Calculated properties

Q: What does DD-r2SCANH give for S replacing F (S_F) in SrPdF₆ (R3̄) (1 of 24 replaced)?
A: The calculated widest band gap in the vicinity of the Fermi level is 4.511 eV, the calculated highest occupied to lowest unoccupied eigenvalue gap is 4.511 eV, the total magnetic moment per cell is 1 μ_B and the maximum atom-resolved spin moment is 0.669 μ_B.

Task: estimate the GGA-PBEsol result for Pt₂Al (Pnma).
Answer: V/N 14 Å³ per atom